At the r2SCAN+rVV10 level, a (100) slab of Zn7BeTe8 (No. 216) shows a surface energy γ of 0.6 J/m².
At the r2SCAN level, the (0001) surface of MgHfTaN3 (P63mc) shows a surface energy γ of 2.2 J/m².
According to r2SCAN, a (211) slab of La3Ga3Al2O12 (No. 230) (remark: may be polar) has a surface energy γ of 1.5 J/m².
According to r2SCAN+rVV10, a (410) slab of RbRu(CN)3 (No. 225) (remark: perhaps lowered by a distortion) has a surface energy γ of 0.8 J/m².
According to PBEsol, a (10-14) slab of SrPt2Al (No. 166) has a surface energy γ of 1.0 J/m².
At the r2SCAN level, a (110) slab of IrZnGa (No. 43) shows a surface energy γ of 1.6 J/m².
At the r2SCAN level, a (110) slab of Cu4SiS5 (No. 82) shows a surface energy γ of 0.6 J/m².
At the r2SCAN level, a (31-3) slab of Ga3BN4 (No. 8) shows a surface energy γ of 1.4 J/m².